With DFT (r2SCAN), we obtain for a Zn atom (with a share of the trapped electrons; neighbours O at 2.00, 2.02 and 2.09 Å; nearest metal In at 2.70 Å; 4.98 Å from the defect) at interstitial H (charge -1; as a hydroxyl; nearest metals Zn at 2.5 Å, Zn at 2.5 Å, In at 2.7 Å, Ga at 2.7 Å and Zn at 3.2 Å) in amorphous oxide with a metal composition of In:Ga:Zn = 2:1:3 (remark: not checked against measurements; a learned potential made the glass; it may ionize in a larger cell; metals trap two of the electrons, and in HSE06 such forms are almost never as stable as charge +1; without the cell's charged background, about 0.2 eV higher per unit of positive charge; with the core hole its sign may differ) a Zn 1s binding energy shift in the initial-state approximation, relative to the Zn mean in the pristine film of 0.40 eV and an initial-state ΔBE(Zn 1s) vs. the same atom without the defect of 0.35 eV.
With r2SCAN with HSE06 band edges, we obtain for Ni_In in tetragonal InAlP2 (P-4m2) (remark: a charge may not be stable; a further charge may be stable; this method missed its lab check) a most positive stable charge state of 1 e.
Calculations on MoO2Cl2 adsorbed at 6.5 CH3 nm⁻² precoverage on the Si-terminated tetragonal MoSi2(112) surface (1.24 nm² of surface per periodic cell) with r2SCAN+rVV10//rev-vdW-DF2 (remark: the same calculation in rev-vdW-DF2 missed its lab check on clean surfaces; the surface itself rearranges; the layer rearranges into a higher form than its reference, and a lower one may exist; it may split as it lands; the layer has a lower arrangement that the search missed; may include a further rebuilding of the surface) yield an Ead (negative = bound) of -3.01 eV.
With PBEsol on r2SCAN geometries, we obtain for vanadium diffusion by exchange with a vacancy in cubic rhodium aluminide (Pm-3m) (occupying the Rh lattice site, associated with a missing Rh atom) (remark: the same calculation in r2SCAN missed its lab check; an upper bound) an Ea for diffusion at constant cv of 3.49 eV.
Calculations on Au_i in rock-salt lead(II) selenide (Fm-3m) with r2SCAN+rVV10 with HSE06 band edges + a hydrogenic model with r2SCAN's band mass (remark: a lower state may be missing; spin-orbit coupling matters here, and is left out; less sure for a partly filled d or f shell; this method missed its lab check) yield an E(+/0) - E_VBM of 0.72 eV and an E_CBM - E(+/0) of 0.00 eV.
Calculations on an ordered monolayer of the thiol C6H6S (R-SH → RS* + H*, R = phenyl, H* on a surface anion) on unpassivated (110) face of rutile-structured TiO2 (3.49 molecules per square nanometre, with 2 in the computational cell) with r2SCAN+rVV10 on rev-vdW-DF2 geometries (remark: this kind of calculation missed its lab check; sensitive to the slab's thickness; such changes were mostly too negative; protons moved, so the layer isn't quite the equation's product) yield a WF shift vs. uncoated substrate (flat-band vacuum-level step) of -1.03 eV.
Calculations on an O atom (bonded to 1 In and 3 Zn; 2.60 Å from the defect) at an O vacancy holding one H (charge -1; as H on metal; the missing O was bonded to 1 In and 3 Zn; nearest metals Zn at 1.7 Å, Zn at 1.9 Å, Zn at 2.0 Å, In at 2.4 Å and Zn at 3.6 Å) in amorphous oxide with a metal composition of In:Ga:Zn = 1:1:4 with DFT (r2SCAN) (remark: not checked against measurements; a learned potential made the glass; it may ionize in a larger cell; metals trap two of the electrons, and in HSE06 such forms are almost never as stable as charge +1; includes a lasting rearrangement of the glass; without the cell's charged background, about 0.2 eV higher per unit of positive charge; with the core hole its sign may differ) yield an O 1s binding energy shift in the initial-state approximation, relative to the O mean in the pristine film of 0.34 eV and an initial-state ΔBE(O 1s) vs. the same atom without the defect of 0.29 eV.
With r2SCAN+rVV10//rev-vdW-DF2, we obtain for the reaction Si3H8* → SiH3SiH2* + SiH3* on Co/Si-terminated CoSi(100) precovered with 3.4 CH2CHCH2 per nm² (1.17 nm² of surface per periodic cell) (remark: not checked against measurements; the layer rearranges into a higher form than its reference, and a lower one may exist; it may split as it lands; the slab's lower magnetic state isn't used) a ΔrE for separately adsorbed species of -0.84 eV.
Calculations on selenium on a niobium site at a coherent twin boundary (CTB) on (112) in cubic niobium metal (Im-3m) (after in-plane rigid-body translation from the ideal configuration) with RPBE on r2SCAN geometries (remark: not checked against measurements; the reference site may not be converged) yield an E_seg at the site nearest the fault plane, negative for binding of -0.169 eV and a ΔE_seg (most favorable site near the fault, negative = segregation favored) of -0.234 eV.
Calculations on the recoil ejection of HfF from the surface of initially bare amorphous HfO2, then with 0.8 HF per nm² added (whole HfF group kicked along the outward surface normal, 5 Hf–O bonds to the surface, group's Hf atom 2.00 Å below the topmost atom, 1.19 nm² cell, 0 K) with DFT (r2SCAN) (remark: a learned potential made the glass) yield a mean d_Hf-O to the surface prior to the kick of 2.14 Å, a r(Hf–F) within the group, before the kick of 1.91 Å, a net charge of the group from Bader analysis before the impulse of 1.96 e, an initial Bader charge of the Hf recoil atom of 2.66 e and an avg. Bader charge (bonded O neighbors, pre-kick) of -1.31 e.
Calculations on a single Hf adatom on bare CoSi2(111), ending in a Si-Co-Si trilayer with r2SCAN+rVV10 yield a distance to the closest Co atom at the transition state for the easiest surface hop of 2.24 Å, an adatom height at the transition state of the easiest hop, relative to the clean surface's outermost atom of 1.41 Å, a Bader partial charge at the lowest-barrier hop's transition state of 1.26 e and an unsigned Hirshfeld spin moment of the adatom in the transition state for the easiest hop of 0.00 μ_B.
Calculations on the decomposition step of surface-bound cyclic C(CH)CCCHCH(O) to cyclic C(CH)CCCCH(O) plus adsorbed H on Ir(100) with rev-vdW-DF2 (remark: this method missed its lab check) yield an activation energy from the adsorbed reactant of 0.97 eV.
Calculations on Be on Si's site next to Ti on Si's site in 4H-SiC (P63mc) (4H polytype, charge 0, spin 1, on the hexagonal site of Si and the quasi-cubic site of Si, about Cs symmetry, nucleus: C with 3 Si at 1.86 to 1.87 Å and 1 Be at 2.05 Å, with the most spin, mean of 2 alike) with r2SCAN on HSE06 geometries (remark: in a test radical the isotropic part was over 25% off the all-electron value) yield a carbon-13 contact hyperfine coupling of 39.3 MHz and an anisotropic ¹³C HFC A_aniso (A∥ = A_iso + 2A_aniso) of 18.4 MHz.
Calculations on a 4-atom Mg cluster on bare Si(100), with buckled dimers (p(2×2)) (unreacted with the surface) with rev-vdW-DF2 (remark: the same calculation in r2SCAN+rVV10 missed its lab check; may include a change of the surface itself; an atom lies within the surface) yield a flat-lying to heaped or upright conversion energy of 1.59 eV.
Calculations on a Si dangling bond (backed by three N) with P in place of the Si near the interface of Si3N4 on the polar faces of Al0.25Ga0.75N (1.0 Å into the amorphous Si3N4 from interface 2, the N face, (000-1), of Al0.25Ga0.75N against Si3N4) with hybrid DFT (HSE06) (remark: one site in one model; a metastable level; this method missed its lab check) yield an E(+1/0) − EV, with EV of Al0.25Ga0.75N of 1.60 eV.
Calculations on C_i in alpha-aluminium oxide (defect charge of -2) with hybrid DFT (HSE06) yield a shortest C–O interatomic distance of 1.50 Å, a k_stretch(C–O) for the nearest O of 21.2 eV/Å², a shortest C–Al interatomic distance of 1.87 Å, a k_stretch(C–Al) for the nearest Al of 16.3 eV/Å², a d(C–Al) for the 2nd closest Al atom of 1.95 Å and a bond-stretching force constant between carbon and its 2nd closest aluminum atom of 10.2 eV/Å².
With PW6B95-D3(BJ)//ωB97X-D3(BJ), we obtain for the gas-phase protolysis NbF2I3 + HI → NbFI4 + HF (remark: the same calculation in ωB97M-V missed its lab check on activation energies) an enthalpic barrier at 298 K from infinitely separated reactants along the singlet reaction path of 46.4 kJ mol⁻¹.
With rev-vdW-DF2//r2SCAN+rVV10, we obtain for the etch reaction SrF2(s) + CO(g) → SrF2(CO)(g) of bulk solid phase of SrF2 (Fm-3m) (remark: only r2SCAN+rVV10 has a lab check's verdict) an overall reaction energy per atom removed of 3.89 eV.
With r2SCAN+rVV10, we obtain for an adsorbed gold cluster of 5 atoms on single-layer MoTe2 (without surface reaction) (remark: this method missed its lab check; the program warned about an electronic state; the flat form isn't level) a flat-lying to heaped or upright conversion energy of 0.09 eV.
Calculations on Ti_i in gallium(III) nitride (charge +4, atom: N with 1 Ti at 1.82 Å and 3 Ga at 2.03 to 2.07 Å, 1.8 Å from the defect) with PBEsol ΔSCF on r2SCAN geometries (remark: such values missed their lab check) yield a N 1s binding energy shift with respect to the pristine bulk of 1.98 eV.
Calculations on an O atom (bonded to 3 Ga; to 2 Ga without the defect; 3.98 Å from the defect) at an O vacancy holding two H (charge +2; as one H on metal and a hydroxyl; the missing O was bonded to 1 In and 2 Ga; nearest metals Ga at 1.8 Å, Ga at 1.9 Å, In at 2.5 Å, Ga at 3.2 Å and Ga at 3.6 Å) in indium gallium oxide (amorphous, 1 In per 5 Ga) with HSE06 on r2SCAN geometries (remark: such values missed their lab check; a learned potential made the glass) yield an oxygen-17 quadrupolar coupling C_Q of 5.85 MHz.
Calculations on Cl loss from MoCl5* to give MoCl4* and Cl* on the Si-terminated (110) facet of Mo3Si already carrying 8.9 Si adatoms per nm² (1.35 nm² of surface per periodic cell) with r2SCAN+rVV10//rev-vdW-DF2 (remark: the same calculation in rev-vdW-DF2 missed its lab check on clean surfaces' barriers; further bonds break past the saddle) yield a reverse barrier height, Eb,rev, from products at infinite separation on the surface of 1.14 eV, an apparent activation energy relative to the gas-phase reactant of -2.59 eV and a change in apparent activation energy relative to the clean surface, both measured from the gas phase of 0.95 eV.
Calculations on the reaction O-SiHMe(OEt)* + H2O → O-SiHMe(OH)* + EtOH (co-reactant's ligand exchange; following O-H* + SiHMe(OEt)2 → O-SiHMe(OEt)* + EtOH; the grafted Si is bonded to one O of the surface) on (101) face of α-cristobalite (SiO2) bearing 4.9 single silanols (≡Si–OH) per square nanometre (calculated in a cell of 1.63 square nanometers) with r2SCAN+rVV10 (remark: this method missed its lab check on barriers; a higher saddle may lie on the way) yield an E_act (adsorbed reactants → TS) of 1.17 eV, a transition-state energy relative to the separated reactants of 0.38 eV and an E(TS) − E(adsorbed products) of 1.18 eV.
Calculations on a Ga dangling bond (backed by three N) near the interface of SiO2 on the polar faces of GaN (0.7 Å into the GaN from interface 1, the Ga face, (0001), of GaN against SiO2, total charge 0, reaction: among the atoms of Ga-H + H2O, a step that breaks Ga-H and O-H and forms Ga-O, Ga-H and H-H) with r2SCAN+rVV10 (remark: one path at one site in one model; not checked against measurements) yield a reaction energy (negative = exothermic) of 0.92 eV.
Calculations on the gas-phase protolysis Pt(MeCp)(CH3)3 + CH3C(O)OH → Pt(CH3C(O)O)(CH3)3 + MeCpH (MeCpH: 1-methylcyclopentadiene) with r2SCAN-D4//ωB97X-D3(BJ) (remark: the same calculation in ωB97M-V missed its lab check on transition metals' reaction enthalpies) yield a H(products) − H(reactants) at 298 K of 35.3 kJ mol⁻¹.
Calculations on inward transport of hydrogen atoms at the (10-10)-oriented ruthenium surface (weakest-bound atom of a 14.4 atoms/nm² H adlayer (10 per supercell), from its preferred adsorption site to its preferred subsurface site in the top 2.15 Å, others still adsorbed) with BEEF-vdW on rescaled rev-vdW-DF2 geometries (remark: not checked against measurements; the saddle leads to a state with another adatom moved) yield an Ea (overall, without ZPE) of 1.10 eV.
With LAK on r2SCAN geometries, we obtain for an O atom (bonded to 2 In and 1 Zn; 3.12 Å from the defect) at an O vacancy with one H 3.4 Å away (charge -1; as H on metal; the missing O was bonded to 3 In and 1 Zn; the metals nearest to the vacant site are Zn at 1.6 Å, In at 1.9 Å, In at 1.9 Å, In at 2.8 Å and In at 3.4 Å) in indium zinc oxide (amorphous, 1 In per 1 Zn) (remark: such values missed their lab check; a learned potential made the glass; it may ionize in a larger cell; metals trap two of the electrons, and in HSE06 such forms are almost never as stable as charge +1) an oxygen-17 quadrupolar coupling C_Q of -5.64 MHz.
With r2SCAN with half a core hole, we obtain for the mean spectrum of 64 random O atoms in amorphous oxide with a metal composition of In:Ga:Zn = 1:1:2 (without defects, with a broadening of 1 eV, energy calibration based on the measured peak position of ZnO) (remark: not checked against measurements; a learned potential made the glass) a X-ray absorption cross section at the single peak of the oxygen K edge of 1.00 Mb.
With DFT (r2SCAN), we obtain for tetragonal niobium trialuminide (I4/mmm) (D0₂₂, shear (110)/[1-10], all other stress components relaxed) (remark: past the first instability in r2SCAN) a shear-induced dilatation at 19.2% shear strain of 1.0 %, a shear-induced dilatation at 20.2% shear strain of 1.1 %, a shear-induced dilatation at 21% shear strain of 1.2 %, a shear-induced dilatation at 21.9% shear strain of 1.2 %, a shear-induced dilatation at 22.8% shear strain of 1.3 % and a shear-induced dilatation at 24.5% shear strain of 1.5 %.
Calculations on Nb_Ga in gallium(III) arsenide (net charge +1, 1 unpaired e⁻, 1E20 defects/cc, free-carrier scattering omitted) with HSE06 (partly with r2SCAN force constants) + T-matrix and Boltzmann transport (remark: the same calculation in r2SCAN missed its lab check on dopants that give free carriers; the defect's scattering is probably a little low; leaves out scattering by the defect's spin or reorientation; from a small supercell, whose images affect the defect strongly) yield a phononic thermal conductivity kph at 200 K of 38.0 W m-1 K-1, a phononic thermal conductivity kph at 400 K of 21.7 W m-1 K-1 and a phononic thermal conductivity kph at 600 K of 15.2 W m-1 K-1.
Calculations on an H atom (neighbours Ga at 1.52 Å (which has 3 O), Zn at 2.18 Å (4 O); nearest O at 2.04 and 2.60 Å) at an O vacancy with one H 3.7 Å away (charge -1; as H on metal; the missing O was bonded to 1 In, 1 Ga and 2 Zn; the metals nearest to the vacant site are Ga at 1.2 Å, Ga at 1.7 Å, Ga at 2.8 Å, Zn at 3.0 Å and In at 3.3 Å) in InGaZnO4 quenched into the amorphous state at 3 K ps⁻¹ with LAK on r2SCAN geometries (remark: such values missed their lab check, which had only other elements; a learned potential made the glass; it may ionize in a larger cell; metals trap two of the electrons, and in HSE06 such forms are almost never as stable as charge +1) yield a C_Q (e²qQ/h) of ²H of 0.082 MHz and a ηQ of 0.12.
With PBEsol ΔSCF on r2SCAN+rVV10 geometries, we obtain for a surface F atom (bonded to Al; 0.1 Å below the adsorbate-free surface's top heavy atom; F-Al 1.67 Å; one of 2 alike) beside intact adsorbed aniline on AlN(0001) slab with three F adatoms per four first-layer Al atoms (coverage 1.00 × 10¹⁴ cm⁻²) (remark: its lab check passed, but had no case like this; the slab has an unscreened polarization field; the slab's own field lowers the top's lines by roughly 0.55 eV against the substrate's; a bond of the surface opens) a binding energy Eb of the fluorine 1s level with respect to the vacuum level of the surface without adsorbates (calibrated to one measured line) of 690.69 eV.